Co₄Ni₈Cu (C2/m, No. 12)
functional: DFT (r2SCAN)
magnetization M: 1.0 μ_B/atom

MgMn4O8 (P-1)
functional: r2SCAN+U
magnetization M: 0.0 μ_B/atom

Ce₃NS₃ (Pnma, No. 62)
functional: DFT (r2SCAN)
magnetization M: 0.4 μ_B/atom

Fe₂Pt₅Ga (Pbam, No. 55)
functional: DFT (r2SCAN)
magnetization M: 0.0 μ_B/atom

CaFeV(P₂O₇)₂ (P1, No. 1)
functional: r2SCAN+U
magnetization M: 0.2 μ_B/atom

MgVTeO₆ (P-31c, No. 163)
functional: DFT (r2SCAN)
magnetization M: 0.1 μ_B/atom

LaCu₂PuO₂S₂ (P4mm, No. 99)
functional: DFT (r2SCAN)
magnetization M: 0.6 μ_B/atom

Ni₃Pt₄Al (I4/mmm, No. 139)
functional: DFT (r2SCAN)
magnetization M: 0.4 μ_B/atom